First-principles data

1. thermal ALD, film: NiSi2, starting surface: NiSi2(111), Si-terminated, pulse sequence: Ni(PF3)4, SiH3Cl, doses: 10 Pa for 2 s then 100 Pa for 10 s, with 5 s purges: a mean-field microkinetic model on RPBE//rev-vdW-DF2 (worse than guessing on published processes) (remark: this model missed its lab check; no growth of NiSi2; that may be false, as this functional puts deposition too far uphill; not yet steady) net Ni atom uptake per ALD cycle at 400 °C 0.00 atoms/nm², net Si atom uptake per ALD cycle at 400 °C 0.0053 atoms/nm²
2. thermal ALD of NiSi on Ni/Si-terminated NiSi(111) using Ni(CO)4 and then Si2H6, doses: 10 Pa for 2 s then 100 Pa for 10 s, with 5 s purges: a mean-field microkinetic model on optB88-vdW//rev-vdW-DF2 (worse than guessing on published processes) (remark: this model missed its lab check; growth from the precursor alone may be false; the model has no sink for the precursor's carbon, so any that stays limits growth; no growth of NiSi, with solid C favoured; that may be false, as this functional puts deposition too far uphill) net Ni atom uptake per ALD cycle at 100 °C 0.00 atoms/nm², net Si atom uptake per ALD cycle at 100 °C 0.0055 atoms/nm²